Ta2PtSe7 (C2/m, #12)
functional: r²SCAN+rVV10
energy of formation: -0.7 eV/atom

ordered ZnSnSb1.5P0.5 (C2, #5), (31-1) surface
functional: r²SCAN
surface energy: 0.5 J/m2

La3Co4B4N3 (I4/mmm, #139)
functional: r²SCAN
bulk modulus: 184 GPa

Zn14AuGaTi16O48 (R3, #146)
functional: HSEsol
volume: 10 Å³/atom

orthorhombic Ca2Si (Pnma, #62)
functional: QSGW with the vertex
band gap by QSGW with the vertex: 0.80 eV
least direct gap by QSGW with the vertex: 0.80 eV
experimental value: band gap = 0.9 eV (298 K), band gap = 0.9 eV (298 K, from conductivity slope or optical absorption edge, not stated which)

CaCu9Ga2 (I4_1/amd, #141), compare: mixture
functional: DFT-LDA
volume in LDA: 13.02 Å³ per atom
formation energy in LDA: -0.129 eV per atom

Cs2PbBr6 (Fm-3m, #225)
functional: DD-RSH-CAM with spin-orbit coupling
computed excess of the least direct gap over the band gap by DD-RSH-CAM: 0.00 eV

BeSiSb2 (I-42d, #122)
functional: r²SCAN+rVV10
remark: with spin-orbit coupling
energy above competing phases: 41 meV/atom